Calculated properties

transition-state theory on optB88-vdW//r2SCAN+rVV10 predicts that the reaction [C2H5S2]* + HfCl4 → Cl* + [C2H5S2]HfCl3 at a full inhibitor layer of 1,2-ethanedithiol (bound by ethanedithiol + OH* → C2H5S2* + H2O; 3.3 per nm²) on amorphous HfO$_{2}$ with 6.7 OH/nm² (supercell area 1.19 nm², p$_{gas}$ = 10 Pa) (remark: not checked against measurements; an unconfirmed saddle; one patch of a glass that a learned potential made; the separated products may be too high; with estimated vibrations) has a log10(net TOF / s⁻¹) at 150 °C, without competing reactions of 4.1, a log10(net TOF / s⁻¹) at 250 °C, without competing reactions of 4.0 and a log10(net TOF / s⁻¹) at 350 °C, without competing reactions of 3.8.